1. CaBa2Se3 in P-3m1: r2SCAN+rVV10 shifted to the HSE06 gap refractive index at 589 nm (across c) 2.34, refractive index at 589 nm (along c) 2.36
2. SnCdSr2Cl8 in P2/m: r2SCAN+rVV10 shifted to the HSE06 gap refractive index at 589 nm (at 43° from a) 1.83, refractive index at 589 nm (at 43° from c) 1.86, refractive index at 589 nm (along b) 1.90
3. SmKGeSe4 in P2_1: r2SCAN+rVV10 shifted to the HSE06 gap refractive index at 589 nm (perpendicular to the ab plane) 2.46, refractive index at 589 nm (along b) 2.61, refractive index at 589 nm (along a) 2.65
4. RbK4AuP2 in P63/mmc: r2SCAN+rVV10 shifted to the HSE06 gap refractive index at 589 nm (across c) 2.57, refractive index at 589 nm (along c) 3.97
5. Ce2PoO6 in P-3m1: r2SCAN shifted to the HSE06 gap refractive index at 589 nm (across c) 2.66, refractive index at 589 nm (along c) 2.78
6. C13H12BrF3O2 in P21: r2SCAN+rVV10 shifted to the HSE06 gap refractive index at 589 nm (along b) 1.59, refractive index at 589 nm (nearly perpendicular to the bc plane) 1.71, refractive index at 589 nm (at 9° from c) 1.99
7. TiHf2Mg3N6 in C2/m: r2SCAN shifted to the HSE06 gap refractive index at 589 nm (at 34° from c) 2.74, refractive index at 589 nm (at 47° from a) 3.10, refractive index at 589 nm (along b) 3.11
8. HfCdK2S4 in P2/m: r2SCAN shifted to the HSE06 gap refractive index at 589 nm (nearly perpendicular to the ab plane) 2.31, refractive index at 589 nm (at 3° from a) 2.60, refractive index at 589 nm (along b) 2.72
9. C16H36Ag2N8O8 in P-1: r2SCAN+rVV10 shifted to the HSE06 gap refractive index at 589 nm (at 23° from c) 1.62, refractive index at 589 nm (at 12° from b) 1.66, refractive index at 589 nm (at 19° from a) 1.69
10. Cs3Au3Bi2 in R-3m: r2SCAN+rVV10 shifted to the HSE06 gap refractive index at 589 nm (across c) 4.15, refractive index at 589 nm (along c) 4.37
11. PuAuO5 in P-1: r2SCAN shifted to the HSE06 gap refractive index at 589 nm (at 37° from a) 3.26, refractive index at 589 nm (at 20° from c) 3.75, refractive index at 589 nm (at 20° from b) 3.88
12. BaSb2Se4 in Cmcm: r2SCAN+rVV10 shifted to the HSE06 gap refractive index at 589 nm (along a) 4.14, refractive index at 589 nm (along b) 4.53, refractive index at 589 nm (along c) 5.09